First-principles data

CsRb3OBr2 (space group Immm) by TPSS (remark: doubtful: it includes the strain energy of another functional's geometry) -> enthalpy of mixing ΔH_mix from the I4/mmm end members Rb₄OBr₂ and Cs₄OBr₂ 17.02 meV/atom
Cs₂Rb₂OBr₂ (space group I4/mmm) by vdW-DF3-opt1 (remark: doubtful: it includes the strain energy of another functional's geometry) -> enthalpy of mixing ΔH_mix from the I4/mmm end members Rb₄OBr₂ and Cs₄OBr₂ -31.26 meV/atom